Simulation summary

Formula & Space group & Case & Method & Remark & Result \\
\hline
orthorhombic NbTi$_5$ & No. 47 & -2.4% equibiaxial strain in (010) & DFT-PBE & - & maximum first-shell Ti–neighbour separation r$_{max}$ 2.990 Å; lattice strain Δd/d$_0$ of the (010) planes 4.936 % \\
monoclinic ordered Hf$_{0.25}$Ti$_{0.75}$Si & No. 6 & +1% equibiaxial strain in (001) & DFT-PBEsol & - & maximum first-shell Ti–neighbour separation r$_{max}$ 2.808 Å; lattice strain Δd/d$_0$ of the (001) planes -0.846 % \\
orthorhombic ordered Zr$_{0.5}$Ti$_{0.5}$Si & No. 26 & +1% strain applied along the [001] axis & DFT (r2SCAN) & - & maximum first-shell Ti–neighbour separation r$_{max}$ 2.836 Å; average lateral strain -0.263 % \\
monoclinic ordered Hf$_{0.25}$Ti$_{0.75}$O$_2$ & No. 12 & +1.2% equibiaxial strain in (001) & DFT-PBE & - & maximum first-shell Ti–neighbour separation r$_{max}$ 2.045 Å; lattice strain Δd/d$_0$ of the (001) planes -1.442 % \\
orthorhombic NbO$_8$Ti$_2$V & No. 71 & -0.8% equibiaxial strain in (010) & DFT-PBEsol & - & maximum first-shell Ti–neighbour separation r$_{max}$ 1.964 Å; lattice strain Δd/d$_0$ of the (010) planes 0.287 % \\
orthorhombic ordered Hf$_{0.25}$Zr$_{0.25}$Ti$_{0.5}$O$_2$ & No. 21 & - & DFT-PBE & - & maximum first-shell Ti–neighbour separation r$_{max}$ 1.995 Å \\
orthorhombic O$_6$Pb$_2$SnTi & No. 38 & -0.5% equibiaxial strain in (001) & DFT-PBEsol & - & maximum first-shell Ti–neighbour separation r$_{max}$ 2.314 Å; lattice strain Δd/d$_0$ of the (001) planes 0.860 % \\
orthorhombic O$_8$Sn$_3$Ti & No. 71 & - & DFT-PBE & - & maximum first-shell Ti–neighbour separation r$_{max}$ 2.025 Å \\
orthorhombic NbO$_8$TiV$_2$ & No. 65 & +2.4% equibiaxial strain in (100) & DFT (r2SCAN) & - & maximum first-shell Ti–neighbour separation r$_{max}$ 1.992 Å; lattice strain Δd/d$_0$ of the (100) planes -0.778 % \\
Ti4VCN4 & Immm & -0.5% biaxial strain in the (001) plane & DFT (r2SCAN) & - & maximum first-shell Ti–neighbour separation r$_{max}$ 2.147 Å; lattice strain Δd/d$_0$ of the (001) planes 0.301 % \\
monoclinic CuTi$_2$W$_2$ & No. 8 & -1% strain applied along the [010] axis & DFT-PBEsol & - & maximum first-shell Ti–neighbour separation r$_{max}$ 3.202 Å; average lateral strain 0.436 % \\
orthorhombic O$_3$PbTi & No. 38 & -1% equibiaxial strain in (001) & DFT-PBE & - & maximum first-shell Ti–neighbour separation r$_{max}$ 1.966 Å; lattice strain Δd/d$_0$ of the (001) planes 0.744 % \\
orthorhombic NbO$_8$Ti$_3$ & No. 71 & - & DFT-PBEsol & - & maximum first-shell Ti–neighbour separation r$_{max}$ 1.996 Å \\
HfZrTi2Si4 & Pmmm & at 20 GPa & DFT (r2SCAN) & - & maximum first-shell Ti–neighbour separation r$_{max}$ 2.767 Å; volume change -12.25 % \\
monoclinic Nb$_2$ReTi & No. 10 & +2.4% equibiaxial strain in (001) & DFT-PBEsol & - & maximum first-shell Ti–neighbour separation r$_{max}$ 3.213 Å; lattice strain Δd/d$_0$ of the (001) planes -2.146 % \\
orthorhombic ordered Zr$_{0.5}$Ti$_{0.5}$Si$_2$ & No. 38 & +1% strain applied along the [010] axis & DFT-PBE & - & maximum first-shell Ti–neighbour separation r$_{max}$ 2.808 Å; average lateral strain -0.281 % \\
monoclinic ordered Hf$_{0.5}$Ti$_{0.5}$O$_2$ & No. 12 & - & DFT-PBE & doubtful & maximum first-shell Ti–neighbour separation r$_{max}$ 2.190 Å \\
orthorhombic ordered Hf$_{0.25}$Ti$_{0.75}$N & No. 65 & - & DFT (r2SCAN) & - & maximum first-shell Ti–neighbour separation r$_{max}$ 2.161 Å \\
orthorhombic BaHfO$_7$Ti$_2$ & No. 74 & at 4 GPa & DFT (r2SCAN) & - & maximum first-shell Ti–neighbour separation r$_{max}$ 2.031 Å; volume change -2.147 % \\
orthorhombic Fe$_2$O$_5$Ti & No. 36 & +3% strain applied along the [100] axis & DFT-PBE & - & maximum first-shell Ti–neighbour separation r$_{max}$ 2.067 Å; average lateral strain -1.151 % \\
TiNbO4 & Cmmm & - & DFT-PBEsol & - & maximum first-shell Ti–neighbour separation r$_{max}$ 1.988 Å \\
HfW2TiO8 & Cmm2 & +0.75% biaxial strain in the (001) plane & DFT-PBE & - & maximum first-shell Ti–neighbour separation r$_{max}$ 2.151 Å; lattice strain Δd/d$_0$ of the (001) planes -0.785 % \\
monoclinic Nb$_3$O$_8$Ti & No. 12 & -4.5% equibiaxial strain in (001) & DFT-PBE & - & maximum first-shell Ti–neighbour separation r$_{max}$ 2.006 Å; lattice strain Δd/d$_0$ of the (001) planes 5.140 % \\
monoclinic ordered TiS$_{1.75}$Te$_{0.25}$ & No. 6 & -1% equibiaxial strain in (001) & PBE+D3(BJ) & - & maximum first-shell Ti–neighbour separation r$_{max}$ 2.462 Å; lattice strain Δd/d$_0$ of the (001) planes 0.852 % \\
orthorhombic Ge$_2$Si$_2$Ti$_3$V & No. 47 & at 12 GPa & DFT-PBE & - & maximum first-shell Ti–neighbour separation r$_{max}$ 2.853 Å; volume change -8.001 % \\
monoclinic Se$_8$SiTi$_3$ & No. 12 & -1.6% equibiaxial strain in (100) & DFT-PBEsol & - & maximum first-shell Ti–neighbour separation r$_{max}$ 2.554 Å; lattice strain Δd/d$_0$ of the (100) planes 1.561 % \\
monoclinic S$_8$SnTi$_2$W & No. 12 & +1% strain applied along the [001] axis & DFT-PBE & - & maximum first-shell Ti–neighbour separation r$_{max}$ 2.455 Å; average lateral strain -0.193 % \\
TiPdNi2Si4 & Pm & -3% biaxial strain in the (001) plane & DFT (LDA) & doubtful & maximum first-shell Ti–neighbour separation r$_{max}$ 2.925 Å \\
SrCaTi2O6 & Cmcm & -0.75% biaxial strain in the (010) plane & DFT-PBEsol & - & maximum first-shell Ti–neighbour separation r$_{max}$ 1.951 Å; lattice strain Δd/d$_0$ of the (010) planes 0.643 % \\
monoclinic O$_8$SiTi$_3$ & No. 12 & +1.6% equibiaxial strain in (001) & DFT-PBE & - & maximum first-shell Ti–neighbour separation r$_{max}$ 2.009 Å; lattice strain Δd/d$_0$ of the (001) planes -1.758 % \\
ZrTiCl8 & P2 & +1.5% biaxial strain in the (001) plane & r²SCAN+D3(BJ) & - & maximum first-shell Ti–neighbour separation r$_{max}$ 2.574 Å; lattice strain Δd/d$_0$ of the (001) planes -0.526 % \\
monoclinic O$_4$SiTi & No. 5 & -1% equibiaxial strain in (010) & DFT-PBEsol & - & maximum first-shell Ti–neighbour separation r$_{max}$ 1.823 Å; lattice strain Δd/d$_0$ of the (010) planes -0.228 % \\